When a surface O atom (bonded to H and Si, and to Sr of the adsorbate; 0.4 Å below the adsorbate-free surface's top heavy atom) beside intact adsorbed SrCp2 on α-cristobalite SiO2(101) with 4.9 single silanols per nm² (coverage 0.61 per nm²) is calculated with r2SCAN ΔSCF on r2SCAN+rVV10 geometries (remark: its lab check passed, but had no case like this), the core-level O 1s binding energy (from the vacuum level of the adsorbate-free surface, calibrated to one measured line) is 537.77 eV, the core-level O 1s binding-energy shift (relative to the substrate's own line) is -0.20 eV, the initial-state part of the O 1s shift (relative to the substrate's own line) is -0.06 eV and the final-state (screening) part of the O 1s shift (relative to the substrate's own line) is -0.14 eV.